At the r²SCAN level, FeI$_{5}$Mo (Cmme, orthorhombic) shows a density of 4.48 g/cm³, an energy above competing phases of 14 meV/atom and a cohesive energy of 2.75 eV/atom. According to r²SCAN, FeO$_{6}$RuSr$_{2}$ (P4/mmm, tetragonal) has a density of 5.95 g/cm³, an energy above competing phases of 45 meV/atom, a cohesive energy of 5.34 eV/atom and a states at Fermi level of 0.17 per eV per atom.